Task: estimate the DFT (r2SCAN) result for Pb2TeO5 (C2/c, No. 15).
Answer: m*_DOS,e 0.79 m₀, effective electron mass mn* in the direction of lowest mass 0.41 m₀, electron effective mass in the heaviest direction 0.75 m₀, vertical energy gap from the conduction band edge to the next band up 0.72 eV, valence-band DOS effective mass 3.09 m₀ and smallest principal effective mass of holes 1.06 m₀

Q: What does r2SCAN+rVV10 give for CsKSn2 (C2/c)?
A: The E_f is -0.39 eV per atom.

Task: estimate the DFT (r2SCAN) result for Sr2H3I (P-3m1, No. 164).
Answer: volume 19.9 Å3/atom

Q: What does DFT (r2SCAN) give for IrZn (Pm-3m)?
A: The E_f is -0.17 eV per atom.

Experiment gives CaBr2 (Pnnm) a density of 3.35 g/cm³ (298 K) and a cohesive energy of 257.3 kcal/mol (experimental atomization energy per formula unit).
Q: What does r2SCAN+rVV10 give for CaBr2 (P-3m1)?
A: The crystal density is 3.44 g/cm3, the formation energy with respect to competing phases is -857 meV per atom and the cohesion energy is 4.02 eV per atom.

Q: What does DFT (PBE) give for RuBe12 (I4/mmm)?
A: The computed electronic band gap is 0.00 eV.

Q: What does DFT (r2SCAN) give for RbNbMoO6 (C2, No. 5) (spin-restricted)?
A: The E_f is -2.50 eV per atom.

Task: estimate the DFT (r2SCAN) result for KBe2Zn2P3 (R-3m, No. 166).
Answer: crystal density 3.23 g/cm3 and cohesion energy 3.08 eV per atom

Task: estimate the DFT (r2SCAN) result for NaMgIn2 (P4/mmm).
Answer: net magnetic moment μ 0.00 μ_B/atom

Task: estimate the hybrid DFT (HSE06) result for NaNbO2F2 (P21/c, No. 14).
Answer: computed electronic band gap 4.98 eV

In experiments on BaBiO3 (orthorhombic), the density is 7.88 g/cm³.
Task: estimate the DFT (r2SCAN) result for rhombohedral barium bismuth oxide (R-3, No. 148).
Answer: crystal density 7.90 g/cm3, formation energy with respect to competing phases -20 meV per atom and cohesion energy 4.56 eV per atom

Q: What does DFT (r2SCAN) give for Ba2SrSi (I-4, No. 82)?
A: The crystal density is 3.92 g/cm3, the cohesion energy is 2.88 eV per atom and the electronic DOS g(EF) is 0.338 per eV per atom.